{"compound": "6H-zinc monosulfide", "space_group": "P6₃mc", "system": "uniaxial [112̄0] strain of +3%, laterally clamped", "method": "DFT-PBEsol", "directionally averaged hole effective mass (harmonic mean) [m0]": 0.386, "strain energy [meV atom⁻¹]": 6.177, "stress along the uniaxial loading direction (positive for tension) [GPa]": 3.596, "expt.": "unstrained ZnS (phase not stated): hole mass 0.59 m_e"}
{"compound": "BaHfAs₂O₈", "space_group": "P3̄m1", "system": "lattice fixed to that of BaHfP₂O₈", "method": "LMBJ", "remark": "doubtful", "directionally averaged hole effective mass (harmonic mean) [m0]": 2.529}
{"compound": "C₅H₅FBrN", "space_group": "P2₁/m", "method": "HSE06+D3", "remark": "doubtful", "directionally averaged hole effective mass (harmonic mean) [m0]": 2.603}
{"compound": "CdS", "space_group": "P63mc", "method": "PBEsol+D3", "directionally averaged hole effective mass (harmonic mean) [m0]": 0.297, "expt.": "CdS (phase not stated): hole mass 0.8 m_e (weighted average)"}
{"compound": "lithium rhenate(VII)", "space_group": "I4₁cd", "method": "DFT-r2SCAN", "remark": "doubtful", "directionally averaged hole effective mass (harmonic mean) [m0]": 5.607}
{"compound": "tin titanium bromide SnTiBr₆", "space_group": "C2/m", "method": "rev-vdW-DF2", "remark": "doubtful", "directionally averaged hole effective mass (harmonic mean) [m0]": 0.326}
{"compound": "potassium beryllium arsenide KBe₄As₃", "space_group": "P4/mmm", "method": "DFT-r2SCAN", "directionally averaged hole effective mass (harmonic mean) [m0]": 0.284}
{"compound": "cesium rubidium tin oxide CsRbSn₂O₃", "space_group": "R3̄m", "system": "[11̄00], [0001] shear strain component = +3.6%", "method": "DFT-PBEsol", "directionally averaged hole effective mass (harmonic mean) [m0]": 0.205, "strain energy [meV atom⁻¹]": 1.348, "σ_shear [GPa]": 0.499}
{"compound": "aluminum zirconium titanium oxide Al₄ZrTi₂O₁₂", "space_group": "R3̄", "system": "+3% uniaxial strain parallel to [112̄0]", "method": "DFT-PBEsol", "directionally averaged hole effective mass (harmonic mean) [m0]": 1.307, "strain energy [meV atom⁻¹]": 7.814, "stress along the uniaxial loading direction (positive for tension) [GPa]": 8.589}
{"compound": "C₆H₃I₃", "space_group": "P2₁2₁2₁", "system": "P = 3 GPa", "method": "mTASK", "directionally averaged hole effective mass (harmonic mean) [m0]": 1.261}
{"compound": "InAl₃BP₅", "space_group": "R3m", "method": "DFT-PBEsol", "remark": "doubtful: the gap is so narrow that the bands may be inverted", "directionally averaged hole effective mass (harmonic mean) [m0]": 0.332}
{"compound": "Hg₄P₆N₁₂S", "space_group": "I4̄3m", "method": "DFT-r2SCAN", "directionally averaged hole effective mass (harmonic mean) [m0]": 2.443}
{"compound": "C₅H₆N₂O₅", "space_group": "P1̄", "method": "PBEsol+D3", "directionally averaged hole effective mass (harmonic mean) [m0]": 2.323}
{"compound": "Ge₂SeTe", "system": "ultrathin sheet, uniaxial ε = +3% along the shortest lattice translation", "method": "MS0", "directionally averaged hole effective mass (harmonic mean) [m0]": 0.121, "strain energy [meV atom⁻¹]": 2.640, "σ_2D (uniaxial, tensile positive) [N/m]": 0.829}
{"compound": "In3GaAl2As6", "space_group": "Cm", "system": "-1.2% biaxial strain in the (001) plane", "method": "DFT-r2SCAN", "directionally averaged hole effective mass (harmonic mean) [m0]": 0.150, "median optical transition energy [eV]": 4.229, "strain energy [meV atom⁻¹]": 2.748, "average of the two in-plane principal stresses (tension taken as positive) [GPa]": -1.439}
{"compound": "C₃H₅ClN₂S", "space_group": "P2₁/c", "method": "OFR2", "remark": "doubtful", "directionally averaged hole effective mass (harmonic mean) [m0]": 5.091}
{"compound": "lanthanum chromium hydride LaCrH₆", "space_group": "R3̄m", "method": "DFT-r2SCAN", "remark": "not the ground state", "directionally averaged hole effective mass (harmonic mean) [m0]": 0.382, "isotropic shear modulus μ (Hill approximation) [GPa]": 35.97, "Young's modulus (Voigt–Reuss–Hill average) [GPa]": 89.91, "elastic tensor component C11 [GPa]": 137.7, "elastic tensor component C12 [GPa]": 34.30, "elastic tensor component C13 [GPa]": 36.47}
{"compound": "rhombohedral LaAlO3", "space_group": "R-3c", "system": "+3% shear strain between [0001] and [11-20]", "method": "DFT-r2SCAN", "directionally averaged hole effective mass (harmonic mean) [m0]": 1.482, "median optical transition energy [eV]": 9.646, "strain energy [meV atom⁻¹]": 3.004, "σ_shear [GPa]": 3.216}
{"compound": "Al₂TeS₄", "space_group": "C2/m", "system": "[010], [100] shear strain component = +1.5%", "method": "r2SCAN+D3(BJ)", "directionally averaged hole effective mass (harmonic mean) [m0]": 0.922, "strain energy [meV atom⁻¹]": 0.117, "σ_shear [GPa]": 0.106}
{"compound": "CdBH₅", "space_group": "C2/c", "system": "(001) plane strained biaxially by -0.5%", "method": "DFT-PBEsol", "directionally averaged hole effective mass (harmonic mean) [m0]": 0.786, "strain energy [meV atom⁻¹]": 0.197, "average of the two in-plane principal stresses (tension taken as positive) [GPa]": -0.201}
{"compound": "LiCuZnHfS₄", "space_group": "P222", "system": "+2% uniaxial strain parallel to [010]", "method": "TPSS", "directionally averaged hole effective mass (harmonic mean) [m0]": 1.406}
{"compound": "gallium aluminum selenide GaAlSe₂", "space_group": "P6̄m2", "system": "(0001) plane strained biaxially by -3%", "method": "DFT (LDA)", "directionally averaged hole effective mass (harmonic mean) [m0]": 0.429}
{"compound": "BaIn2SnO6", "space_group": "R-3", "system": "on the lattice of SrIn2SnO6", "method": "r2SCAN+rVV10", "remark": "doubtful", "directionally averaged hole effective mass (harmonic mean) [m0]": 1.932}
{"compound": "In3Al2P5", "space_group": "R3m", "system": "-3% biaxial strain in the (11-20) plane", "method": "DFT-PBEsol", "directionally averaged hole effective mass (harmonic mean) [m0]": 0.252, "strain energy [meV atom⁻¹]": 18.97, "average of the two in-plane principal stresses (tension taken as positive) [GPa]": -4.377}
{"compound": "Sr3WO6", "space_group": "C2/m", "system": "+1% biaxial strain in the (010) plane", "method": "MS2", "directionally averaged hole effective mass (harmonic mean) [m0]": 2.537}
{"compound": "Al₆N₅As", "space_group": "R3", "method": "DFT-r2SCAN", "directionally averaged hole effective mass (harmonic mean) [m0]": 0.847}
{"compound": "Li₂ZnBr₂I₂", "space_group": "P1", "system": "uniaxial [010] strain of +2%, laterally clamped", "method": "DFT-PBEsol", "directionally averaged hole effective mass (harmonic mean) [m0]": 1.048, "strain energy [meV atom⁻¹]": 0.719, "stress along the uniaxial loading direction (positive for tension) [GPa]": 0.378}
{"compound": "diantimony trisulfide", "space_group": "R3̄c", "method": "DFT-PBEsol", "remark": "doubtful: it relaxed to a cell whose proportions differ from the given one's by over 8%", "directionally averaged hole effective mass (harmonic mean) [m0]": 0.250}
{"compound": "Te₂Se", "space_group": "P6₃mc", "system": "+1.5% uniaxial strain parallel to [0001]", "method": "HSE06+D3", "remark": "doubtful", "directionally averaged hole effective mass (harmonic mean) [m0]": 0.347}
{"compound": "Na₃SbF₆", "space_group": "R3", "method": "MS-PBEl", "directionally averaged hole effective mass (harmonic mean) [m0]": 5.767}
{"compound": "Ba₂AgLiTe₂F₂", "space_group": "P4̄m2", "method": "DFT-PBEsol", "directionally averaged hole effective mass (harmonic mean) [m0]": 0.486, "isotropic shear modulus μ (Hill approximation) [GPa]": 22.57, "Young's modulus (Voigt–Reuss–Hill average) [GPa]": 57.94, "elastic tensor component C11 [GPa]": 86.23, "elastic tensor component C12 [GPa]": 24.79}
{"compound": "lithium chromium bromide Li₂CrBr₄", "space_group": "C2/m", "system": "(010) plane strained biaxially by +0.8%", "method": "DFT-r2SCAN", "directionally averaged hole effective mass (harmonic mean) [m0]": 3.391, "largest atomic spin magnetic moment [Bohr magnetons]": 3.786, "strain energy [meV atom⁻¹]": 0.292, "average of the two in-plane principal stresses (tension taken as positive) [GPa]": 0.282}